Computed values

## hydroxylated α-cristobalite SiO2(101) (single silanols, 4.9 OH/nm²), reaction O-Ge(OEt)3* + Se(SiMe3)2 → O-Ge(OEt)2(Se(SiMe3))* + SiMe3(OEt) (ligand swap with a co-reactant; following O-H* + Ge(OEt)4 → O-Ge(OEt)3* + EtOH; the grafted Ge is bonded to one O of the surface), in-plane supercell area of 1.63 nm²
r2SCAN+rVV10 results
slab HOMO energy vs. vacuum before reaction: -7.24 eV
vacuum-aligned lowest empty level of the slab before the surface reaction: -1.27 eV
outward dipole change Δμ per cell (TS − initial surface): 0.33 e Å

## W in Pm-3n, #223, vacancy-trapped sulfur, energetically preferred W site, 8 W in the coordination shell of S
DFT-r2SCAN results
smallest ħω of the three localized S modes in a rigid host lattice: 26 meV
S LVM energy (middle of 3 modes, fixed host): 33 meV
highest vibrational mode energy ħω of S (host atoms fixed): 42 meV

## ZrC in Fm-3m, #225, vacancy-assisted cobalt migration, substitutional on the C site, paired with V_C
RPBE on r2SCAN geometries results
Co magnetic moment at the saddle point: 0 μB

## the reactant complex of the gas-phase oxidative addition NbCp(CO)3 + CH3OH → NbH(CH3O)Cp(CO)3, singlet
r2SCAN-D4//ωB97X-D3(BJ) results
remark: not checked against measurements
enthalpy relative to the separated reactants at 298 K: -101.1 kJ/mol

## Cu in Fm-3m, #225, pair of substitutional nickel (replacing copper) and interstitial carbon atoms, supercell of 108 sites, pair distance 1.78 Å, 4 shared host neighbours, C with 5 neighbouring Cu
DFT-r2SCAN results
change in relaxation volume upon pair formation: -0.2 Å^3
largest displacement among the host lattice atoms: 0.13 angstrom
Bader charge on Ni: 0.10 e
shortest Ni-Cu interatomic distance: 2.48 angstrom
offset Δr(Ni) from the lattice site: 0.09 angstrom
Bader charge on C: -0.90 e

## rutile TiO2 in P42/mnm, Au on Ti's site, net spin 0 μB at charge +1 and 1 μB at charge 0
HISS results
remark: one charge is never the lowest (negative U); depends on the cell's size; a lower state was found; from an extrapolated curve; such barriers missed their lab check, and real ones can be far lower
classical electron-capture energy barrier from the crossing of the configuration-coordinate curves, initial charge +1: 0.13 eV

## bixbyite Y2O3, substitutional cobalt impurity at the yttrium site, Y site with O coordination number 6 and average bond distance 2.28 Å, supercell moment 3 μB for charge +1, 4 μB for charge 0, metastable atomic arrangement for charge +1
DD-r2SCAN results
remark: the same atoms are lower as another defect; the host also self-traps holes; from an extrapolated curve; such barriers missed their lab check, and real ones can be far lower
classical thermal barrier for hole capture from the 1D configuration-coordinate model, starting charge state 0: 0.01 eV

## Si3N4 (amorphous, surface NH2: 4.3 nm⁻², surface NH: 4.3 nm⁻²), band of the antisymmetric C-H stretch of CH3 bonded to N (the 3rd highest in wavenumber of 3 such; 3 modes per cell) at the reacting site after the step N-H* + Hf(NMe2)4 → N-Hf(NMe2)3* + HNMe2, in-plane cell area of 1.2 nm²
DFT-PBEsol results
remark: such values missed their lab check in r2SCAN+rVV10; one small patch, and a learned potential made the glass; the product may have lower forms
ω_harm (intensity-weighted mean): 2871 cm^-1

## gaseous TaCl4(Me-amd), name: tetrachloro(N,N'-dimethylacetamidinato)tantalum
ωB97X-D3(BJ) results
Cl-Ta-N bond angle (min.): 88 deg
largest Cl–Ta–N bond angle: 153 deg
N–Ta–N interatomic angle: 61 deg

## Ta(110) + 0.8 F nm⁻² (terrace), etch step *TaF3 + *F → TaF4(g) (the Ta is an adatom, and takes F from the terrace), surface area of 1.23 nm² per cell
r2SCAN+rVV10 results
remark: not checked against measurements; a higher saddle may lie on the way
reverse barrier from the adsorbed products: 0.73 eV

## amorphous InGaZnO4 with 6.9 OH groups/nm², W atom (in C8H18N2W; bonded to 2 N, and to 2 O of the surface) of the adsorbed product of the step O-H* + O-W(NtBu)2(NMe2)* → (O)2W(NtBu)2* + HNMe2 (earlier: W(NtBu)2(NMe2)2 binds at O-H and loses NMe2 as HNMe2), adsorbed at an areal density of 0.86/nm²
r2SCAN on r2SCAN+rVV10 geometries results
remark: one small patch, and a learned potential made the glass; the surface is metastable, as it has a lower form; the product may have lower forms
ground-state Bader charge of W: 2.59 e
net Bader charge of the core-ionized tungsten atom, core-hole charge included: 2.38 e
change in adsorbate Bader electron population from the ground state to the core-hole state (overestimates electron transfer): 0.53

## YSi in Cmcm, #63, nitrogen interstitial defect next to a vacant yttrium site, in a hole beside the vacant site
r2SCAN + defect scattering theory results
remark: not checked against measurements; probably only metastable against splitting into two defects
Δρ0,avg/c in the dilute limit: 81.5 μΩ cm per at.%
a-axis residual resistivity per atomic percent in the dilute limit: 144 μΩ cm per at.%
dilute-limit defect resistivity per at.% for current along b: 80.9 μΩ cm per at.%
Δρ0,c per at.% in the dilute limit: 19.9 μΩ cm per at.%

## amorphous In-Ga mixed oxide with a molar In-to-Ga ratio of 2:1, O atom (neighbours In at 2.07 Å (which has 5 O), In at 2.08 Å (5 O), In at 2.24 Å (6 O)), pristine, quenched model 5, 1 eV broadening, energies calibrated against the measured ZnO peak
r2SCAN with half a core hole results
remark: not checked against measurements; a learned potential made the glass
O K-edge XAS peak cross-section (1st of 4 peaks): 0.88 Mb
absolute height of the 2nd of 4 peaks in the oxygen K-edge absorption spectrum: 1.16 Mb
O K-edge XANES intensity at the top of peak 3 of 4 (as a cross section): 0.62 Mb
absolute height of the 4th of 4 oxygen K-edge XAS peaks: 0.50 Mb

## the aqueous cleavage of the Si-H bond of SiH(NH2)2-H (a cluster model of hydrogen-rich nitride or polysilazane) by water, 3 further explicit waters, in pure water, associative path
DLPNO-CCSD(T)/CBS//B3LYP-D4 plus ωB97M-V/SMD solvation results
remark: this method missed its lab check
Gibbs energy of the fourth transition state relative to the separated reactants (Si-O forms and 2 H transfers, 25 °C): 47.8 kJ/mol
Gibbs free energy of the fourth intermediate (adduct) relative to the separated reactants at 25 °C: -27.5 kJ/mol
relative free energy ΔG of the Si–H bond-breaking transition state TS5 at 25 °C (separated reactants taken as zero): 45.4 kJ/mol
Gibbs energy of the fifth intermediate relative to the separated reactants (with the bond broken and a new group on the center, 25 °C): 10.3 kJ/mol
relative free energy of the H-transfer TS6 with respect to the isolated reactants at 25 °C: 12.7 kJ/mol
product-complex free energy at 25 °C, referenced to the free reactants: -99.4 kJ/mol

## the gas-phase ion-pair formation e⁻ + GaCl(NMe2) → GaCl⁻ + NMe2⁺ (rearranged) + e⁻
r2SCAN-D4//ωB97X-D3(BJ) results
remark: not checked against measurements
0 K thermochemical limit for the reaction: 6.51 eV

## AlN(10-10), with one NH2 on each top Al and one H on each top N, band of the wag of NH2 bonded to Al and Hf (mixed with the bend of NH bonded to three Al; one mode per cell) at the reacting site after the step N-H* + N-Hf(NH2)3* → (N)2Hf(NH2)2* + NH3 (earlier: HfCl4 binds at N-H and loses Cl as HCl, then NH3 replaces the grafted group's Cl with NH2, releasing HCl (three times)), 0.9 nm² cell
DFT-PBEsol results
remark: not checked against measurements; the product may have lower forms
infrared band strength per cell for out-of-plane polarisation: 0.4 km/mol